Calculated properties

In2PBr, sheet, -1.2% biaxial strain in its plane / PBE+D3(BJ) / strain energy E<sub>s</sub> 2.010 meV/atom / mean in-plane stress (σ<sub>xx</sub> + σ<sub>yy</sub>)/2 (negative in compression) -1.024 N/m
rubidium platinum chloride Rb2PtCl4 (P4/mmm, #123), +3% [110] uniaxial strain, lateral dimensions fixed / MACE-MPA-0+D3(BJ) (machine-learned potential) / strain energy E<sub>s</sub> 1.900 meV/atom / uniaxial stress (tension positive) 0.611 GPa